Simulation summary

When Sc2SiGeO7 in Cm is calculated with optB86b-vdW (remark: doubtful: it includes the strain energy of another functional's geometry), the energy of mixing from Sc2Si2O7 and Sc2Ge2O7 in the C2/m structure is 4.691 meV/atom.